HSE06 on r²SCAN geometries gives an O atom (bonded to 3 In; to 3 In and 1 Ga without the defect; 2.81 Å from the defect) at interstitial H (charge -1; as a hydroxyl; nearest metals Ga at 2.5 Å, In at 2.6 Å, In at 2.7 Å, In at 3.0 Å and In at 3.2 Å) in a-In–Ga–Zn–O with cation ratio In:Ga:Zn = 2:3:1 (remark: such values missed their lab check; a learned potential made the glass; it may ionize in a larger cell; metals trap two of the electrons, and in HSE06 such forms are almost never as stable as charge +1) a NQCC C_Q for ¹⁷O of 3.98 MHz.
HSE06 on r²SCAN geometries predicts that an O atom (bonded to 3 Ga; 3.71 Å from the defect) at interstitial H (charge -1; as a hydroxyl; nearest metals Zn at 2.2 Å, Ga at 2.6 Å, Ga at 2.7 Å, Ga at 2.8 Å and Ga at 2.9 Å) in amorphous Ga-Zn oxide (Ga:Zn = 5:1) (remark: such values missed their lab check; a learned potential made the glass; metals trap two of the electrons; includes a lasting rearrangement of the glass) has a NQCC C_Q for ¹⁷O of 4.31 MHz.
DFT-r2SCAN gives an O atom (bonded to 1 In and 3 Ga; to 3 Ga without the defect; 2.74 Å from the defect) at interstitial H (charge -1; as H on metal; nearest metals Ga at 1.5 Å, Ga at 2.7 Å, Ga at 2.8 Å, Ga at 2.9 Å and Ga at 3.1 Å) in amorphous In-Ga oxide (In:Ga = 1:5) (remark: such values missed their lab check; a learned potential made the glass; usually not the lowest form at this charge) a NQCC C_Q for ¹⁷O of 2.95 MHz and a quadrupole asymmetry parameter η of 0.35.
r²SCAN with semicore states predicts that an O atom (bonded to 2 In and 2 Zn at 1.92 to 2.40 Å) in amorphous indium-zinc oxide (1:2 In:Zn) (defect-free, quenched sample 4) (remark: such values missed their lab check; a learned potential made the glass) has a NQCC C_Q for ¹⁷O of -2.20 MHz.
r²SCAN with semicore states gives an O atom (bonded to 1 Ga and 2 Zn at 1.79 to 2.01 Å) in amorphous gallium-zinc oxide (1:1 Ga:Zn) (defect-free, quenched sample 6) (remark: such values missed their lab check; a learned potential made the glass; the sign means little, as η is near 1) a NQCC C_Q for ¹⁷O of 4.64 MHz.
LAK on r²SCAN geometries predicts that an O atom (bonded to 1 In and 2 Ga; 2.99 Å from the defect) at an O vacancy holding one H (charge +1; as H on metal; the missing O was bonded to 1 In, 1 Ga and 1 Zn; nearest metals Ga at 1.8 Å, Zn at 1.9 Å, In at 2.3 Å, Ga at 3.2 Å and Ga at 3.5 Å) in a-In–Ga–Zn–O with cation ratio In:Ga:Zn = 3:2:1 (remark: such values missed their lab check; a learned potential made the glass; the sign means little, as η is near 1) has a NQCC C_Q for ¹⁷O of 4.09 MHz.
HSE06 on r²SCAN geometries predicts that an O atom (bonded to 2 In and 1 Ga; to 3 In and 1 Ga without the defect; 1.77 Å from the defect) at an O vacancy (charge +2; the missing O was bonded to 2 In and 1 Ga; nearest metals Ga at 2.0 Å, In at 2.5 Å, In at 3.0 Å, In at 3.2 Å and Ga at 3.4 Å) in amorphous indium-gallium oxide (3:1 In:Ga) (remark: such values missed their lab check; a learned potential made the glass; includes a lasting rearrangement of the glass) has a NQCC C_Q for ¹⁷O of 4.66 MHz.
r²SCAN with semicore states predicts that an O atom (bonded to 3 Ga at 1.82 to 1.97 Å) in a-In–Ga–Zn–O with cation ratio In:Ga:Zn = 1:4:1 (defect-free, quenched sample 8) (remark: such values missed their lab check; a learned potential made the glass) has a NQCC C_Q for ¹⁷O of 4.05 MHz.
DFT-r2SCAN predicts that an O atom (bonded to 3 In; 2.96 Å from the defect) at an O vacancy holding one H (charge -1; as H on metal; the missing O was bonded to 4 In; nearest metals In at 2.0 Å, In at 2.0 Å, In at 2.5 Å, In at 2.5 Å and Zn at 3.4 Å) in amorphous In-Ga-Zn oxide (In:Ga:Zn = 10:1:1) (remark: such values missed their lab check; a learned potential made the glass; it may ionize in a larger cell; metals trap two of the electrons, and in HSE06 such forms are almost never as stable as charge +1) has a NQCC C_Q for ¹⁷O of 5.85 MHz and a quadrupole asymmetry parameter η of 0.36.
DFT-r2SCAN gives an O atom (bonded to 4 In; 3.71 Å from the defect) at an O vacancy (charge 0; the missing O was bonded to 2 In and 1 Zn; nearest metals In at 1.2 Å, In at 2.1 Å, Zn at 2.2 Å, Zn at 3.1 Å and In at 3.4 Å) in amorphous In-Zn oxide (In:Zn = 5:1) (remark: such values missed their lab check; a learned potential made the glass) a NQCC C_Q for ¹⁷O of 3.56 MHz and a quadrupole asymmetry parameter η of 0.26.
HSE06 on r²SCAN geometries gives an O atom (bonded to 1 In and 2 Ga; 2.95 Å from the defect) (the lower in coupling of 2 such) at an O vacancy holding one H (charge +1; as H on metal; the missing O was bonded to 2 In and 1 Ga; nearest metals Ga at 1.9 Å, In at 2.7 Å, Ga at 3.0 Å, Ga at 3.2 Å and In at 3.2 Å) in amorphous indium-gallium oxide (1:2 In:Ga) (remark: such values missed their lab check; a learned potential made the glass) a NQCC C_Q for ¹⁷O of 5.10 MHz.
LAK on r²SCAN geometries gives an O atom (bonded to 4 In; 3.64 Å from the defect) at an O vacancy holding one H (charge +1; as H on metal; the missing O was bonded to 4 In; nearest metals In at 2.1 Å, In at 2.3 Å, In at 2.3 Å, In at 2.5 Å and In at 3.1 Å) in a-In–Ga–Zn–O with cation ratio In:Ga:Zn = 3:1:1 (remark: such values missed their lab check; a learned potential made the glass) a NQCC C_Q for ¹⁷O of -1.41 MHz.
DFT-r2SCAN gives an O atom (bonded to 4 Zn; 3.10 Å from the defect) at an O vacancy holding one H (charge -1; as H on metal; the missing O was bonded to 2 Ga and 1 Zn; nearest metals Ga at 1.7 Å, Zn at 1.9 Å, Ga at 2.5 Å, Zn at 3.2 Å and Ga at 3.3 Å) in amorphous In-Ga-Zn oxide (In:Ga:Zn = 1:3:6) (remark: such values missed their lab check; a learned potential made the glass; it may ionize in a larger cell; metals trap two of the electrons, and in HSE06 such forms are almost never as stable as charge +1) a NQCC C_Q for ¹⁷O of 1.30 MHz and a quadrupole asymmetry parameter η of 0.42.
HSE06 on r²SCAN geometries gives an O atom (bonded to 3 In and 1 Zn; 3.11 Å from the defect) at an O vacancy (charge +2; the missing O was bonded to 2 In and 2 Zn; nearest metals In at 2.4 Å, In at 2.5 Å, Zn at 2.6 Å, Zn at 2.6 Å and Zn at 3.4 Å) in amorphous indium-zinc oxide (1:5 In:Zn) (remark: such values missed their lab check; a learned potential made the glass; the sign means little, as η is near 1) a NQCC C_Q for ¹⁷O of 2.59 MHz.
DFT-r2SCAN gives an O atom (bonded to 3 In and 1 Zn; 2.74 Å from the defect) at an O vacancy (charge +2; the missing O was bonded to 1 In and 3 Zn; nearest metals Zn at 1.9 Å, Zn at 2.4 Å, Zn at 2.4 Å, In at 2.6 Å and Zn at 3.1 Å) in a-In–Ga–Zn–O with cation ratio In:Ga:Zn = 2:1:2 (remark: such values missed their lab check; a learned potential made the glass) a NQCC C_Q for ¹⁷O of -2.68 MHz and a quadrupole asymmetry parameter η of 0.24.
LAK on r²SCAN geometries predicts that an O atom (bonded to 2 Ga and 1 Zn at 1.80 to 2.00 Å) in amorphous Ga-Zn oxide (Ga:Zn = 2:1) (defect-free, quenched sample 3) (remark: such values missed their lab check; a learned potential made the glass) has a NQCC C_Q for ¹⁷O of 5.60 MHz.
LAK on r²SCAN geometries predicts that an O atom (bonded to 1 In, 1 Ga and 2 Zn at 1.92 to 2.15 Å) in a-In–Ga–Zn–O with cation ratio In:Ga:Zn = 1:2:1 (defect-free, quenched sample 6) (remark: such values missed their lab check; a learned potential made the glass; the sign means little, as η is near 1) has a NQCC C_Q for ¹⁷O of 2.67 MHz.
DFT-r2SCAN gives an O atom (bonded to 2 In and 2 Zn; 2.97 Å from the defect) at an O vacancy holding one H (charge -1; as H on metal; the missing O was bonded to 1 In and 3 Zn; nearest metals In at 1.5 Å, Zn at 1.8 Å, Zn at 1.9 Å, Zn at 2.2 Å and In at 3.3 Å) in amorphous indium-zinc oxide (1:3 In:Zn) (remark: such values missed their lab check; a learned potential made the glass; it may ionize in a larger cell; metals trap two of the electrons, and in HSE06 such forms are almost never as stable as charge +1) a NQCC C_Q for ¹⁷O of 2.49 MHz and a quadrupole asymmetry parameter η of 0.48.
HSE06 on r²SCAN geometries gives an O atom (bonded to 2 In and 1 Ga; 3.06 Å from the defect) at an O vacancy holding one H (charge -1; as H on metal; the missing O was bonded to 2 In and 2 Zn; nearest metals In at 2.2 Å, In at 2.3 Å, Zn at 2.4 Å, Ga at 2.9 Å and Zn at 3.0 Å) in a-In–Ga–Zn–O with cation ratio In:Ga:Zn = 2:1:3 (remark: such values missed their lab check; a learned potential made the glass; it may ionize in a larger cell; metals trap two of the electrons, and in HSE06 such forms are almost never as stable as charge +1) a NQCC C_Q for ¹⁷O of 4.72 MHz.
DFT-r2SCAN predicts that an O atom (bonded to 3 Ga; 3.94 Å from the defect) at interstitial H (charge -1; as H on metal; nearest metals Ga at 1.6 Å, Ga at 1.8 Å, Ga at 2.8 Å, Ga at 2.9 Å and Ga at 3.0 Å) in amorphous Ga2O3 (remark: such values missed their lab check; a learned potential made the glass; usually not the lowest form at this charge) has a NQCC C_Q for ¹⁷O of 6.44 MHz and a quadrupole asymmetry parameter η of 0.10.
DFT-r2SCAN gives an O atom (bonded to 2 In and 1 Zn; 2.78 Å from the defect) at an O vacancy holding two H (charge 0; as one H on metal and a hydroxyl; the missing O was bonded to 2 In and 1 Ga; nearest metals Ga at 1.9 Å, In at 2.3 Å, In at 2.5 Å, Zn at 3.2 Å and Zn at 3.8 Å) in a-In–Ga–Zn–O with cation ratio In:Ga:Zn = 5:1:6 (remark: such values missed their lab check; a learned potential made the glass; it may ionize in a larger cell) a NQCC C_Q for ¹⁷O of 6.35 MHz and a quadrupole asymmetry parameter η of 0.58.
HSE06 on r²SCAN geometries predicts that an O atom (bonded to 1 Ga and 2 Zn; 3.28 Å from the defect) at interstitial H (charge +1; as a hydroxyl; nearest metals In at 2.5 Å, Zn at 2.5 Å, Zn at 2.5 Å, Ga at 2.8 Å and Zn at 3.1 Å) in InGaZnO₄ in the amorphous phase (remark: such values missed their lab check; a learned potential made the glass; the sign means little, as η is near 1) has a NQCC C_Q for ¹⁷O of 3.18 MHz.
DFT-r2SCAN predicts that an O atom (bonded to 3 In and 1 Ga; 3.40 Å from the defect) at an O vacancy with one H 3.4 Å away (charge -1; as H on metal; the missing O was bonded to 1 In, 1 Ga and 2 Zn; the metals nearest to the vacant site are In at 1.4 Å, In at 2.1 Å, In at 2.1 Å, Zn at 3.0 Å and Ga at 3.4 Å) in a-In–Ga–Zn–O with cation ratio In:Ga:Zn = 4:2:3 (remark: such values missed their lab check; a learned potential made the glass; metals trap two of the electrons, and in HSE06 such forms are almost never as stable as charge +1; the sign means little, as η is near 1) has a NQCC C_Q for ¹⁷O of -1.45 MHz and a quadrupole asymmetry parameter η of 0.90.
DFT-r2SCAN predicts that an O atom (neighbours Ga at 1.84 Å (which has 4 O), Zn at 2.03 Å (4 O), Zn at 2.09 Å (4 O), Zn at 2.17 Å (3 O); 2.99 Å from the defect) at an O vacancy holding one H (charge +1; as H on metal; the missing O was bonded to 1 Ga and 2 Zn; nearest metals Zn at 1.7 Å, Zn at 1.8 Å, Ga at 2.9 Å, Zn at 3.0 Å and Zn at 3.5 Å) in amorphous gallium-zinc oxide (1:5 Ga:Zn) (remark: such values missed their lab check; a learned potential made the glass) has a NQCC C_Q for ¹⁷O of 4.28 MHz and a quadrupole asymmetry parameter η of 0.65.